Computed values

crystal & space group & case & functional & remark & result \\
\hline
La$_2$Ir$_2$Ni & Immm, #71 & - & PET-OMat-S (machine-learned potential) & - & V/N 21.2 A^3/atom \\
ZnTiO3 & Cmc21 & - & rigid-ion Morse (force field) & doubtful: it relaxed to a cell whose proportions differ from the given one's by over 8% & Θ$_D$ (elastic) 621.4 K \\
V$_2$Fe & Cmcm, #63 & - & LDA & - & mean density of states in a window of roughly ±0.2 eV centred on E$_F$ 1.063 states/eV per atom \\
GaVO$_4$ (gallium orthovanadate) & Cmcm, #63 & - & LDA & doubtful: it includes the strain energy of another functional's geometry & E$_{form}$ -2.46 eV/atom \\
NaCuHgSnS4 & I-4 & on the lattice of AgCuHgSnS4 & r2SCAN & - & calculated lowest direct bandgap 0.538 eV \\
NaLaAuSb & F-43m & on the lattice of NaLaAuBi & HSE06 & - & calculated lowest direct bandgap 0.693 eV \\
Ca2PF & Pmmn & - & evGW0@r2SCAN & - & calculated band gap 2.64 eV \\
NaLa$_2$CsTe$_4$ & P2/m, #10 & with the lattice vectors of NaLa$_2$TlTe$_4$ & B3LYP & - & calculated band gap 2.67 eV \\
ordered In$_{0.4}$Ga$_{0.6}$P & R3m, #160 & - & HSE06 & - & V/N 22.5 A^3/atom \\
Sc$_2$TiMnAu$_8$ & I4/mmm, #139 & - & PBEsol & - & transverse sound velocity v$_t$ of the polycrystalline aggregate 1.795 km s⁻¹; Θ$_D$ (elastic) 233.7 K \\
CrPtPdCu & F222, #22 & - & PBEsol+DMFT & - & largest local d moment surviving at long times in the paramagnet 3.723 μ_B; largest instantaneous d-shell magnetic moment 3.920 μ_B \\
Ta$_2$Nb$_2$Mo$_3$Pt & Pmmm, #47 & - & PBEsol & - & E$_{form}$ -0.26 eV/atom \\
BaRuPb2O6 & R-3 & - & HSE06 & - & V/N 15.9 A^3/atom \\
In$_5$AlP$_6$ & P3m1, #156 & - & TASK & - & calculated band gap 2.09 eV \\
TlScF$_6$ & R$\bar{3}$, #148 & - & PBEsol & - & average ε$_∞$ 2.535; orientationally averaged refractive index in the long-wavelength limit 1.592; extraordinary minus ordinary refractive index 0.018 \\
Ta4Co3 & P6/mmm & - & PET-OMat-S (machine-learned potential) & - & Voigt–Reuss–Hill shear modulus 91.56 GPa; Hill-averaged Young's modulus 238.9 GPa; C$_{11}$ 359.5 GPa; C$_{12}$ 123.8 GPa; C$_{13}$ 114.6 GPa; C$_{33}$ 409.6 GPa \\
K$_5$AuIBr$_3$ & Cm, #8 & - & PBEsol & - & E$_{form}$ -1.44 eV/atom \\
HfTi3Ga2 & P-3m1 & - & r2SCAN & - & V/N 16.8 A^3/atom \\
CaSc$_2$ZrO$_6$ & R3, #146 & - & MACE-MPA-0+D3(BJ) (machine-learned potential) & - & lowest optical phonon frequency at Γ (imaginary shown as negative) 171.7 1/cm \\
SrMnCuP$_2$ & I$\bar{4}$m2, #119 & - & r2SCAN & not the ground state; doubtful & lowest optical phonon frequency at Γ (imaginary shown as negative) 97.08 1/cm \\
NbNi4 & I4/m & - & r2SCAN & - & ρ$_{calc}$ 9.260 g/cm³; average nearest-neighbor distance ⟨d$_{NN}$⟩ 2.497 Å; unit cell dimension a 5.751 Å; unit-cell parameter c 3.553 Å; average distance from the Ni site to its 12 nearest neighbors 2.549 Å \\
Sn$_2$Pt$_2$S$_7$Te & Cm, #8 & +5.4% [001]/[010] shear strain & PET-MAD-S 1.6 (machine-learned potential) & without LO-TO splitting & maximum zone-center phonon frequency (no LO-TO splitting) 328 1/cm \\
In$_4$GaAs$_3$Sb$_2$ & R3m, #160 & +1.5% biaxial strain parallel to (11$\bar{2}$0), zero out-of-plane strain & SOGGA & - & energy difference ΔE with respect to the unstrained lattice 4.727 meV atom⁻¹; average in-plane stress (σ$_{xx}$ + σ$_{yy}$)/2 (tensile > 0) 1.714 GPa \\
La$_4$Au$_2$Zn$_3$Ag$_3$ & Fmm2, #42 & - & r2SCAN & - & V/N 23.8 A^3/atom \\